Computed values

With DLPNO-CCSD(T)/CBS//B3LYP-D4 plus ωB97M-V/SMD solvation, we obtain for the reaction HF + Si(OH)3(SnH3) → SiF(OH)3 + SnH4 in aqueous solution (undissociated molecules at 1 mol/L in pure water, no explicit solvent) (remark: checked against only a few measurements; the continuum hydrates HF too weakly) a Gibbs energy of reaction at 25 °C of -139.6 kJ/mol. Calculations on a Sb_N center in GaN (gallium nitride) (charge +2, spin 1, about C1 symmetry, nucleus: N with 4 Ga at 1.90 to 1.98 Å, 3.25 Å from the atom with the most spin, mean of 2 alike) with hybrid DFT (HSE06) (remark: the ground state is unsure) yield a principal ¹⁴N hyperfine value (smallest in size) of 3.08 MHz, a principal ¹⁴N hyperfine value (middle in size) of 3.11 MHz, a principal ¹⁴N hyperfine value (largest in size) of 10.7 MHz and a core-polarization part of the isotropic ¹⁴N hyperfine coupling of -2.47 MHz. With r²SCAN+rVV10, we obtain for SiH4 adsorbed on a bare TiSi2 (C54) (001) slab (coverage 0.64 per nm², intact) (remark: the thin slab distorts; the surface is metastable, as it has a lower form) a shortest bond from adsorbate Si to surface Ti of 2.65 Å, a shortest bond from adsorbate H to surface Ti of 1.85 Å and a largest change in Si-H bond length on adsorption of 0.250 Å. Calculations on iPrOH adsorbed on amorphous SiO2 with 4.1 OH per nm² (coverage 0.69 per nm², intact) with rev-vdW-DF2//r²SCAN+rVV10 (remark: the same calculation in r2SCAN+rVV10 missed its lab check; one small patch, and a learned potential made the glass; the surface is metastable, as it has a lower form) yield an adsorption energy (negative if bound) of -1.05 eV. Calculations on Ge on Sb's site in orthorhombic Sb2Se3 (Pnma) (on the 4c site with 6 Se neighbours at a mean 2.95 Å) with DD-RSH-CAM (remark: this method missed its lab check) yield a transition level above valence band (+3/-1) of 0.45 eV and a transition level below conduction band (+3/-1) of 0.95 eV. Calculations on a shorted capacitor of tetragonal (P4mm) BaTiO3 (001) between RuO2-ended SrRuO3(001) electrodes (17 cation planes thick, ending in BaO, cubic perovskite SrRuO3 strained to fit the film, abrupt single-domain model, with Sr in place of all the outermost cations at its top interface, at the top electrode) with TASK on r²SCAN+rVV10 geometries (remark: the same calculation in r2SCAN+rVV10 missed its lab check; sensitive to spin; includes any change in the interface's bonding) yield a change in the electron barrier on polarization switching (pointing away from the electrode minus toward it) of 0.89 eV. With CCSD(T)//ωB97X-D3(BJ), we obtain for gaseous WSCl4 (name: tetrachlorosulfidotungsten) (remark: not checked against measurements) a vertical ionization energy of 10.89 eV, an adiabatic ionization energy of 10.08 eV, a vertical electron affinity of 3.23 eV, an adiabatic electron affinity of 3.48 eV and an anion vertical detachment energy of 3.59 eV. Calculations on the aqueous equilibrium [Ce(H2O)9]⁴⁺ + C4H4O6²⁻ ⇌ [Ce(C4H4O6)(H2O)6]²⁺ + 3 H2O (ligand, in any protonation state: L-tartrate) with LC-ωPBE-D3(BJ)/SMD//B3LYP-D4 with no outer waters (remark: the same calculation in ωB97M-V/SMD missed its lab check; the method's mean absolute error on like measurements is 8.8 log units) yield a log10 of the binding constant at 25 °C of 27.5.